First-principles data

CdS2Te2Zn3 (Cmm2) (Cmm2 order) was studied in PBE+D3(BJ), where its calculated VBM–CBM gap equals 0.71 eV. A two-dimensional crystal of Sb2SeTe2 (-0.5% biaxial strain in its plane) was studied in PET-OMat-S (machine-learned potential), where its min. optical phonon freq. at Γ (imag. as negative) equals 47.04 cm⁻¹.